Computed values

substitutional B at the Ni site 3.3 Å below the Ni/Si-terminated NiSi(010) surface, lattice parameters b < a < c by rev-vdW-DF2 (remark: metastable, as the impurity lies lower away from the site) → height of B above the clean surface's top atoms -3.28 Å, displacement of B from the lattice site 0.75 Å, distance from B to the nearest Si 2.01 Å, distance from B to the nearest Ni 2.08 Å, Bader charge of B -1.48 e, largest displacement of a host atom 0.29 Å
substitutional B impurity at a lattice site 2.4 Å beneath the (111) surface of Al, boron relaxes away from the ideal site by rev-vdW-DF2 (remark: a whole plane shifted sideways, so it may depend on the slab's size; metastable, as a structure with a displaced host atom lies lower) → height of B above the clean surface's top atoms -0.88 Å, displacement of B from the lattice site 2.02 Å, distance from B to the nearest Al 2.17 Å, Bader charge of B -3.13 e, largest displacement of a host atom 1.06 Å
boron atom adsorbed on the Si termination of CoSi2(111), lowest-energy site at a coverage of 2.0 B/nm² by rev-vdW-DF2 → height of B above the clean surface's top atoms 0.24 Å, distance from B to the nearest Si 1.97 Å, distance from B to the nearest Co 2.24 Å, Bader charge of B -0.80 e
B substituting for one Si atom at a depth of 2.6 Å in Si-terminated RhSi(011) (MnP structure), lattice parameters b < a < c by rev-vdW-DF2 → height of B above the clean surface's top atoms -2.63 Å, displacement of B from the lattice site 0.19 Å, distance from B to the nearest Rh 2.16 Å, Bader charge of B 0.12 e, largest displacement of a host atom 0.39 Å